Calculated properties

When γ-Ni2SiO4 is calculated with HSE, the computed band gap is 4.6 eV.